DFT results

With rev-vdW-DF2, we obtain for MoPt2 (space group I4/mmm, tetragonal) a formation energy of -0.22 eV per atom.